DFT results

crystal, space group, system, method, remark, result
amorphous Al2O3 on bixbyite In2O3(001), -, O atom (bonded to 1 H at 0.98 Å and 2 Al at 1.84 to 1.90 Å; bonded to the added H; 1.7 Å into the amorphous Al2O3 from the interface) at W on In's site with added H (charge +3; spin moment 1 μB; at the interface) in a stack, HSE06 ΔSCF, atoms' shifts narrowly missed their lab check; one small model of the interface; the mean of any spin-split line; includes a wider rearrangement of the stack, change in the same atom's O 1s binding energy on introducing the defect 3.01 eV
"bixbyite-phase In2O3(111) after hydroxylation, with 3.4 OH/nm² in bridging positions", -, "O atom (bonded to C, and to In of the surface) of intact adsorbed HCOOH, coverage 0.56 per nm²", HSE06 ΔSCF on r2SCAN+rVV10 geometries, "not checked against measurements; at best metastable, as a reacted form is lower", O 1s binding energy shift relative to O bonded to C in gas-phase HCOOH -3.84 eV
amorphous In-Ga-Zn oxide (In:Ga:Zn = 5:1:6), -, "O atom (of a hydroxyl; neighbours Zn at 1.96 Å (which has 4 O), Ga at 2.15 Å (5 O), In at 2.31 Å (5 O); H at 0.991 Å; 0.99 Å from the defect) at interstitial H (charge -1; as a hydroxyl; nearest metals Ga at 2.4 Å, In at 2.5 Å, Ga at 2.5 Å, Zn at 2.6 Å and Zn at 2.6 Å)", r2SCAN ΔSCF, "a learned potential made the glass; it may ionize in a larger cell; metals trap two of the electrons, and in HSE06 such forms are almost never as stable as charge +1; includes a lasting rearrangement of the glass; without the cell's charged background, about 0.2 eV higher per unit of positive charge", O 1s BE shift vs. mean O BE of the defect-free film 1.28 eV
rhombohedral LAO, R-3c, "cobalt-for-aluminum substitution (CoAl), charge 0, atom: O with 1 Al at 1.92 Å, 1 Co at 1.92 Å and 4 La at 2.48 to 2.87 Å, 1.9 Å from the defect", PBEsol ΔSCF on r2SCAN geometries, such values missed their lab check, O 1s core-level shift (CLS) referenced to the ideal bulk crystal -0.02 eV
amorphous Al2O3 on an amorphous InGa3Zn2O8 substrate, -, O atom (bonded to 3 Al at 1.79 to 1.97 Å; 3.6 Å from the defect's centre; 2.5 Å into the amorphous Al2O3 from the interface) at an O vacancy with added 2 H (charge +2; 0.1 Å into the amorphous Al2O3 from the interface) in a stack, PBEsol ΔSCF on HSE06 geometries, atoms' shifts narrowly missed their lab check; one small model of the interface; includes a wider rearrangement of the stack, "change in the same atom's O 1s binding energy on introducing the defect 0.38 eV; O 1s ΔBE, initial-state part (with defect minus without, same atom) 0.45 eV; final-state contribution to the O 1s core-level shift relative to the same atom without the defect -0.07 eV"
amorphous In-Ga mixed oxide with a molar In-to-Ga ratio of 2:1, -, "O atom (neighbours Ga at 1.88 Å (which has 4 O), In at 2.09 Å (5 O), In at 2.13 Å (5 O); 2.59 Å from the defect) at an O vacancy (charge +2; the missing O was bonded to 4 In; nearest metals In at 2.1 Å, In at 2.2 Å, In at 2.4 Å, In at 2.7 Å and In at 3.2 Å)", LAK ΔSCF on r2SCAN geometries, "not checked against measurements; a learned potential made the glass; without the cell's charged background, about 0.2 eV higher per unit of positive charge", O 1s BE shift vs. mean O BE of the defect-free film 0.37 eV
amorphous Hf0.5Zr0.5O2 on an amorphous SiO2 substrate, -, O atom (bonded to 1 Si at 1.61 Å and 1 Zr at 1.94 Å with an angle of 136°; 2.8 Å from the defect's centre; 0.4 Å into the amorphous SiO2 from the interface) at an O vacancy (charge 0; 0.3 Å into the amorphous Hf0.5Zr0.5O2 from the interface) in a stack, r2SCAN ΔSCF on HSE06 geometries, atoms' shifts narrowly missed their lab check; one small model of the interface; includes this model's interface dipole, O 1s core-level shift with respect to the mean binding energy in the interior of a-Hf0.5Zr0.5O2 without the defect 0.18 eV
amorphous HfO2 film on a monolayer of WS2, -, O atom (bonded to 4 Hf at 2.02 to 2.71 Å; 2.3 Å from the defect's centre; 4.8 Å into the amorphous HfO2 from the interface) at an O vacancy (charge 0; 5.2 Å into the amorphous HfO2 from the interface) in a stack, PBEsol ΔSCF on HSE06+D3(BJ) geometries, atoms' shifts narrowly missed their lab check; one small model of the interface, O 1s core-level shift with respect to the mean binding energy in the interior of a-HfO2 without the defect 0.33 eV; O 1s initial-state shift with respect to the average binding energy in the interior of the amorphous HfO2 without the defect 0.42 eV; final-state relaxation component of the oxygen 1s photoemission shift from the average line inside the amorphous HfO2 before the defect is introduced -0.09 eV
clean Co(0001) surface, -, "O atom (bonded to C, and to 3 Co of the surface) of intact adsorbed acetone, coverage 1.19 per nm²", RPBE ΔSCF on r2SCAN+rVV10 geometries, not checked against measurements, "core-level O 1s binding-energy shift (relative to O bonded to C in gaseous acetone, after adding the adsorbate-free surface's work function) -1.51 eV"
pristine (001) facet of C54-type TiSi2, -, "O atom (bonded to Si and Ti of the surface) of reacted Co(CO)3(NO) (split into C3CoO3 (on Si and Ti), N (on Si and Ti) and O (on Si and Ti)), coverage 0.64 per nm²", RPBE ΔSCF on r2SCAN+rVV10 geometries, "not checked against measurements; the thin slab distorts; the surface is metastable, as it has a lower form; other products may be lower", ΔBE(O 1s) vs. O bonded to N in Co(CO)3(NO)(g) (adsorbate-free surface work function Φ added) -6.41 eV
a-InGaZnO (In:Ga:Zn = 3:2:1), -, "O atom (of a hydroxyl; neighbours Ga at 2.04 Å (which has 5 O), In at 2.19 Å (6 O), In at 2.27 Å (4 O); H at 0.983 Å; 0.98 Å from the defect) at interstitial H (charge -1; as a hydroxyl; nearest metals Ga at 2.5 Å, Ga at 2.6 Å, Ga at 2.6 Å, In at 2.8 Å and In at 2.8 Å)", LAK ΔSCF on r2SCAN geometries, "a learned potential made the glass; it may ionize in a larger cell; metals trap two of the electrons, and in HSE06 such forms are almost never as stable as charge +1; includes a lasting rearrangement of the glass; without the cell's charged background, about 0.2 eV higher per unit of positive charge", O 1s BE shift vs. mean O BE of the defect-free film 1.85 eV
"aminated monoclinic HfO2(001), with 3.8 bridging NH2 and 3.8 bridging OH per nm²", -, "O atom (bonded to N and Hf of the surface) of adsorbed atomic O, coverage 0.95 per nm²", r2SCAN ΔSCF on r2SCAN+rVV10 geometries, "not checked against measurements; the surface is metastable, as it has a lower form; at best metastable, as a reacted form is lower; a bond of the surface opens", oxygen 1s core-electron binding energy shift (ΔCEBE) from O bonded to 2 H in gaseous H2O -4.19 eV; initial-state component of the O 1s binding energy shift with respect to O coordinated by 2 H atoms in gaseous H2O -0.82 eV; O 1s final-state shift (screening part only) vs. O bonded to 2 H in H2O(g) -3.37 eV
a-InGaZnO (In:Ga:Zn = 3:1:1), -, "O atom (neighbours Ga at 1.89 Å (which has 4 O), Zn at 2.03 Å (4 O), In at 2.23 Å (5 O), In at 2.39 Å (6 O)), defect-free, quenched sample 5", LAK ΔSCF on r2SCAN geometries, not checked against measurements; a learned potential made the glass, O 1s BE shift vs. mean O BE of the defect-free film 0.10 eV
MgO, Fm-3m, "Ni on Mg's site, charge +2, atom: O with 1 Ni at 1.93 Å and 5 Mg at 2.12 to 2.35 Å, 1.9 Å from the defect", r2SCAN ΔSCF, "such values missed their lab check; less sure, as charge may have moved towards the hole", O 1s core-level shift (CLS) referenced to the ideal bulk crystal 1.13 eV; final-state term of the O 1s CLS (referenced to the defect-free bulk) -0.91 eV
SiO2/Si(111) stack (structure 2), -, "O atom (bonded to 2 Si at 1.60 to 1.62 Å with an angle of 159°; 3.9 Å from the defect's centre; 1.9 Å into the amorphous SiO2 from the interface) at a Si dangling bond (backed by three Si, a centre of the Pb family) (charge -1; 0.6 Å into the Si from the interface) in a stack", HSE06 ΔSCF, atoms' shifts narrowly missed their lab check; one small model of the interface, change in the same atom's O 1s binding energy on introducing the defect -0.50 eV
amorphous In-Zn oxide (In:Zn = 1:2), -, "O atom (neighbours Zn at 1.96 Å (which has 4 O), Zn at 1.99 Å (4 O), Zn at 1.99 Å (5 O), In at 2.19 Å (4 O); 2.51 Å from the defect) at an O vacancy with one H 2.9 Å away (charge -1; as H on metal; the missing O was bonded to 1 In and 3 Zn; the metals nearest to the vacant site are Zn at 1.5 Å, Zn at 1.6 Å, Zn at 1.9 Å, In at 2.7 Å and In at 2.9 Å)", HSE06 ΔSCF on r2SCAN geometries, "not checked against measurements; a learned potential made the glass; metals trap two of the electrons, and in HSE06 such forms are almost never as stable as charge +1; without the cell's charged background, about 0.2 eV higher per unit of positive charge", O 1s BE shift vs. mean O BE of the defect-free film -0.07 eV
hydroxylated h-La2O3(0001) with 10.0 OH nm⁻², -, "O atom (in C5H7O2; bonded to C, and to 2 La of the surface) of reacted acetylacetone (enol) (split into C5H7O2 (on La) and H (on O)), coverage 0.83 per nm²", PBEsol ΔSCF on r2SCAN+rVV10 geometries, "not checked against measurements; one of several forms of this termination; the surface is metastable, as it has a lower form; other products may be lower; a little less sure, as it converged slowly", O 1s binding energy shift relative to O bonded to C in gas-phase acetylacetone -1.98 eV
amorphous In-Zn mixed oxide with a molar In-to-Zn ratio of 2:1, -, "O atom (neighbours In at 2.08 Å (which has 6 O), In at 2.08 Å (6 O), In at 2.15 Å (6 O); 3.44 Å from the defect) at an O vacancy holding one H (charge +1; as H on metal; the missing O was bonded to 3 In; nearest metals In at 2.0 Å, In at 2.3 Å, In at 3.4 Å, In at 3.6 Å and In at 3.8 Å)", r2SCAN ΔSCF, "not checked against measurements; a learned potential made the glass; without the cell's charged background, about 0.2 eV higher per unit of positive charge", O 1s BE shift vs. mean O BE of the defect-free film -0.46 eV
amorphous In-Ga mixed oxide with a molar In-to-Ga ratio of 1:2, -, "O atom (neighbours Ga at 1.77 Å (which has 4 O), In at 2.13 Å (4 O), In at 2.14 Å (6 O); 2.95 Å from the defect) at an O vacancy (charge 0; the missing O was bonded to 3 Ga; nearest metals Ga at 1.5 Å, In at 2.2 Å, Ga at 2.8 Å, Ga at 2.9 Å and Ga at 3.4 Å)", HSE06 ΔSCF on r2SCAN geometries, not checked against measurements; a learned potential made the glass, O 1s BE shift vs. mean O BE of the defect-free film -0.90 eV
SiO2 on 4H-SiC(1-100), -, O atom (bonded to 1 C at 1.46 Å and 1 Si at 1.66 Å with an angle of 108°; 6.2 Å from the defect's centre; 1.0 Å into the amorphous SiO2 from the interface) at interstitial H (charge +1; 1.3 Å into the amorphous SiO2 from the interface) in a stack, r2SCAN ΔSCF on HSE06 geometries, atoms' shifts narrowly missed their lab check; one small model of the interface, O 1s core-level shift with respect to the mean binding energy in the interior of a-SiO2 without the defect -0.30 eV
a-InGaZnO (In:Ga:Zn = 1:3:6), -, O atom (of those within 4 Å) whose 1s level changes most at an O vacancy (charge 0), LAK ΔSCF on r2SCAN geometries, not checked against measurements; a learned potential made the glass; some sites may ionize in a larger cell; some sites include a lasting rearrangement of the glass, "O 1s BE shift vs. the defect-free film's O mean (average of 33 sites) -0.04 eV; lowest of 33 site-resolved oxygen 1s binding-energy shifts, with the oxygen mean in the defect-free film taken as zero -0.74 eV; O 1s core-level binding energy shift relative to the O average in the defect-free film (maximum over 33 sites) 1.29 eV; 1-sigma scatter of the oxygen 1s core-electron binding energy shift (ΔCEBE) across 33 sites 0.41 eV; O 1s XPS binding energy shift from the oxygen average of the defect-free film, mean of the 3 sites coordinated to 1 Ga and 2 Zn -0.01 eV"
low-density amorphous structure of InGaZnO4 at 4.75 grams per cubic centimetre, -, "O atom (neighbours Ga at 1.88 Å (which has 4 O), In at 2.10 Å (5 O), In at 2.14 Å (5 O); 3.61 Å from the defect) at an O vacancy holding one H (charge -1; as H on metal; the missing O was bonded to 2 In, 1 Ga and 1 Zn; nearest metals In at 1.7 Å, Ga at 2.0 Å, In at 2.4 Å, Zn at 2.7 Å and Zn at 3.4 Å)", LAK ΔSCF on r2SCAN geometries, "not checked against measurements; a learned potential made the glass; it may ionize in a larger cell; metals trap two of the electrons, and in HSE06 such forms are almost never as stable as charge +1; without the cell's charged background, about 0.2 eV higher per unit of positive charge", O 1s BE shift vs. mean O BE of the defect-free film -0.34 eV
monoclinic zirconium dioxide, P21/c, "chromium-for-zirconium substitution (CrZr), charge +2, atom: O with 1 Cr at 1.74 Å and 3 Zr at 2.39 to 2.86 Å, 1.7 Å from the defect", PBEsol ΔSCF on r2SCAN geometries, "such values missed their lab check; metastable, as the same atoms form a lower defect; the ground state's spin is unsure; less sure, as charge may have moved towards the hole", ΔEB(O 1s) relative to the same site in the perfect lattice 0.66 eV; O 1s core-level shift with respect to the site-averaged pristine bulk value 0.89 eV
monoclinic HfO2(001) on amorphous SiO2, -, O atom (bonded to 4 Hf at 2.17 to 2.22 Å; 3.2 Å from the defect's centre; 2.6 Å into the monoclinic HfO2 from the interface) at an O vacancy (charge +1; spin moment 1 μB; 0.8 Å into the monoclinic HfO2 from the interface) in a stack, HSE06 ΔSCF, atoms' shifts narrowly missed their lab check; one small model of the interface; the mean of any spin-split line, O 1s core-level shift (CLS) referenced to the mean binding energy within the m-HfO2 in the absence of the defect 0.40 eV
Al2O3/Al0.25Ga0.75N(0001) interface, -, O atom (bonded to 3 Al at 1.74 to 1.85 Å; 2.9 Å from the defect's centre; 1.3 Å into the amorphous Al2O3 from the interface at the N face (000-1) of Al0.25Ga0.75N) at an N dangling bond (backed by two Ga and one Al) with S in place of the N (charge 0; 0.6 Å into the Al0.25Ga0.75N from the interface at the N face (000-1) of Al0.25Ga0.75N) in a stack, r2SCAN ΔSCF on HSE06 geometries, atoms' shifts narrowly missed their lab check; one small model of the interface; the glass has partly ordered, O 1s core-level shift with respect to the mean binding energy in the interior of a-Al2O3 without the defect 0.38 eV
amorphous HfO2 on monolayer WSe2, -, O atom (bonded to 1 H at 0.97 Å and 3 Hf at 2.10 to 2.67 Å; bonded to the added H; 2.7 Å into the amorphous HfO2 from the interface) at interstitial H (charge +1; 1.7 Å into the amorphous HfO2 from the interface) in a stack, HSE06 ΔSCF on HSE06+D3(BJ) geometries, atoms' shifts narrowly missed their lab check; one small model of the interface; includes a wider rearrangement of the stack, O 1s core-level shift with respect to the mean binding energy in the interior of a-HfO2 without the defect 1.86 eV
hydroxylated α-Al2O3(0001) (15.3 bridging OH/nm²), -, "O atom (in a molecule with no bond to the surface; bonded to C; one of 3 alike) of intact adsorbed tricarbonyl(2,3-dimethylbutadiene)ruthenium, coverage 0.73 per nm²", HSE06 ΔSCF on r2SCAN+rVV10 geometries, not checked against measurements, core-level O 1s binding-energy shift (relative to O bonded to C in gaseous Ru(dmbd)(CO)3) -1.16 eV
amorphous Al2O3 on an amorphous InGaZnO4 substrate, -, O atom (bonded to 3 Al at 1.77 to 1.97 Å; 4.0 Å into the amorphous Al2O3 from the interface) in a stack, PBEsol ΔSCF on HSE06 geometries, atoms' shifts narrowly missed their lab check; one small model of the interface, "O 1s core-electron binding energy shift (ΔCEBE), with the a-Al2O3 interior average set to zero 0.51 eV; initial-state contribution to the O 1s core-level shift relative to the mean line inside the amorphous Al2O3 0.53 eV; electronic relaxation contribution to the O 1s BE shift from the average over interior oxygen atoms of the amorphous Al2O3 -0.02 eV"
amorphous Al2O3 on an amorphous InGaZn4O7 substrate, -, O atom (bonded to 3 Al at 1.80 to 1.83 Å; 4.6 Å from the defect's centre; 0.2 Å into the amorphous Al2O3 from the interface) at an O vacancy (charge 0; 2.2 Å into the amorphous InGaZn4O7 from the interface) in a stack, HSE06 ΔSCF, atoms' shifts narrowly missed their lab check; one small model of the interface, O 1s core-level shift with respect to the mean binding energy in the interior of a-Al2O3 without the defect 1.05 eV
Si4O5N2/Si(001) interface, -, O atom (bonded to 2 Si at 1.68 Å with an angle of 145°; 3.7 Å from the defect's centre; 2.7 Å into the amorphous Si4O5N2 from the other interface) at interstitial H (charge +1; 4.9 Å into the amorphous Si4O5N2 from the interface) in a stack, HSE06 ΔSCF, atoms' shifts narrowly missed their lab check; one small model of the interface, change in the same atom's O 1s binding energy on introducing the defect 0.47 eV
amorphous HfO2 on amorphous InGa3Zn2O8, -, O atom (bonded to 1 Zn at 1.98 Å and 2 Hf at 1.98 to 2.08 Å; 2.8 Å from the defect's centre; 1.0 Å into the amorphous HfO2 from the interface) at an O vacancy with added 2 F (charge 0; 1.4 Å into the amorphous InGa3Zn2O8 from the interface) in a stack, HSE06 ΔSCF, atoms' shifts narrowly missed their lab check; one small model of the interface; includes a wider rearrangement of the stack, change in the same atom's O 1s binding energy on introducing the defect -0.49 eV
HfO2/Si(001) interface, -, O atom (bonded to 2 Hf at 1.90 to 2.03 Å with an angle of 127°; 4.1 Å from the defect's centre; 2.4 Å into the amorphous HfO2 from the interface) at an O vacancy (charge +1; spin moment 1 μB; 3.2 Å into the amorphous HfO2 from the interface) in a stack, r2SCAN ΔSCF on HSE06 geometries, atoms' shifts narrowly missed their lab check; one small model of the interface; the mean of any spin-split line; not converged with the cell's size, change in the same atom's O 1s binding energy on introducing the defect 0.56 eV